Calculated properties

| compound | space group | theory | result |
|---|---|---|---|
| triclinic LaBN2 | P-1, No. 2 | G0W0 with the Bethe-Salpeter equation (from r²SCAN) | energy of the lowest direct exciton by G0W0 and the Bethe-Salpeter equation 3.58 eV; calculated binding energy of the exciton that the optical gap counts 0.25 eV |
| rhombohedral In5NaS8 | R-3m, No. 166 | r²SCAN+rVV10 | volume 22.8 Å³ per atom |